Crystal; Space group; System; Theory; Remark; Result
the reaction CCCCC* → CCCC* + C* on Ru/Si-terminated CsCl-type RuSi(110); -; -; r2SCAN+rVV10//rev-vdW-DF2; "not checked against measurements; the surface itself rearranges"; reaction energy with each species adsorbed separately 0.21 eV
NiSi(010) (clean surface, Pnma indexing, b = shortest axis); -; "surface Si atom (bonded to 4 Ni and Si, and to Ni of the adsorbate; level with the adsorbate-free surface's top heavy atom) beside reacted Ni(CO)4 (split into C3NiO3 (on Ni and Si) and CO (on Ni)), coverage 0.89 × 10¹⁴ cm⁻²"; RPBE ΔSCF on r2SCAN+rVV10 geometries; "its lab check passed, but had no case like this; the thin slab distorts; the surface is metastable, as it has a lower form; other products may be lower"; "Si 2p3/2 BE (vs. EF, one-point calibration to experiment) 99.55 eV; ΔBE(Si 2p3/2) vs. the substrate peak -0.13 eV"
a-SiO2 surface at a coverage of 4.1 OH/nm²; -; "band of the O-H stretch of hydrogen-bonded OH bonded to Si (the higher in wavenumber of 2 such; one mode per cell) at the reacting site before the step O-H* + Hf(NEtMe)4 → O-Hf(NEtMe)3* + HNEtMe, 1.5 nm² surface cell"; DFT-PBEsol; "not checked against measurements; one small patch, and a learned potential made the glass"; out-of-plane IR intensity per cell 12 km/mol
AlN (wurtzite), Ca content 16.7% and V content 8.33% of cation sites; -; zero pressure, one Al36Ca8V4N48 SQS, single-domain state; DFT-r2SCAN; the same calculation in r2SCAN+rVV10 missed its lab check; "d33 8.1 pm/V; d31 -3.3 pm/V; d15 -4.3 pm/V; piezoelectric strain coefficient d33,f of a laterally clamped film, along c 5.31 pm/V"
titanium nitride; Fm-3m, #225; A step, running along a close-packed direction and exposing a square microfacet, on N-terminated (111) terraces, stepped (113) surface, 4.3 Å terraces separated by unreconstructed monolayer-high steps, edge termination favored by PBEsol at the middle of the chemical potential range, least coordinated site N with 3 neighbors, 0.33 N atoms per period short of the bulk-plus-terrace count; LDA on rescaled PBEsol geometries; such dipoles came out smaller than the few measured ones; step dipole moment per repeat unit (positive when it reduces the work function) 0.964 D
Au2InGa2; P63/mmc; (10-11) top surface, current along [-12-10], single crystal with fully diffuse surfaces; r2SCAN + a Boltzmann size-effect model; "not checked against measurements; its bulk resistivity comes from a calculation that missed its lab check"; "thin-film resistivity at 295 K and 5 nm thickness 19.3 uOhm cm; thin-film resistivity at 295 K and 10 nm thickness 14.7 uOhm cm; thin-film resistivity at 295 K and 20 nm thickness 12.1 uOhm cm"
gaseous IMe; -; name: 1,3-dimethylimidazol-2-ylidene; B2GP-PLYP-D3(BJ)//ωB97X-D3(BJ); -; "first vertical ionization energy 8.10 eV; adiabatic ionization energy 7.69 eV"
the gas-phase dissociative ionization e⁻ + n-C3F7I → C2F5⁺ + CF2I + 2 e⁻; -; parent molecule: heptafluoro-1-iodopropane; r2SCAN-D4//ωB97X-D3(BJ); -; thermodynamic threshold (T = 0 K) 12.63 eV